{"compound": "trigonal SnGe₂SiO₈", "space_group": "#143", "method": "DFT-PBE", "formation enthalpy [eV per atom]": -1.8}
{"compound": "BiSb₃Te₆", "system": "2D sheet", "method": "revPBE", "remark": "doubtful: it includes the strain energy of another functional's geometry", "formation enthalpy [eV per atom]": -0.1}
{"compound": "trigonal AgCuAl", "space_group": "#156", "method": "MACE-MPA-0 (machine-learned potential)", "formation enthalpy [eV per atom]": 0.0}
{"compound": "tetragonal In₂GaP₃", "space_group": "#119", "method": "DFT (LDA)", "formation enthalpy [eV per atom]": -0.3}
{"compound": "cubic CsPbF3", "space_group": "Pm-3m", "method": "DFT-PBEsol", "remark": "doubtful: it includes the strain energy of another functional's geometry", "formation enthalpy [eV per atom]": -2.5}
{"compound": "CuZnO2", "space_group": "P-4m2", "method": "rSCAN", "remark": "doubtful: it includes the strain energy of another functional's geometry", "formation enthalpy [eV per atom]": -1.1}
{"compound": "D03 Ni₃Sn", "method": "DFT-PBEsol", "formation enthalpy [eV per atom]": -0.2, "experimental value": "Ni3Sn (P63/mmc): formation enthalpy -97.3 kJ/mol (298 K)"}
{"compound": "tetragonal FeNiO₂", "space_group": "#123", "method": "DFT-PBE", "formation enthalpy [eV per atom]": -0.7}
{"compound": "B1 silicon carbide", "method": "PBE+D3(BJ)", "remark": "doubtful: it includes the strain energy of another functional's geometry", "formation enthalpy [eV per atom]": 0.4, "experimental value": "SiC (cubic, beta, F-43m): formation enthalpy -65.3 kJ/mol (298.15 K)"}
{"compound": "Hg2Zn2P2BrCl", "space_group": "P3m1", "method": "PET-OMAD-S (machine-learned potential)", "formation enthalpy [eV per atom]": -0.3}
{"compound": "orthorhombic CaMgF₄", "space_group": "#31", "method": "PET-MAD-S 1.6+D3(BJ) (machine-learned potential)", "formation enthalpy [eV per atom]": -4.0}
{"compound": "orthorhombic Ru₅CuAl₆", "space_group": "#65", "method": "DFT-PBE", "remark": "doubtful: it includes the strain energy of another functional's geometry", "formation enthalpy [eV per atom]": -0.6}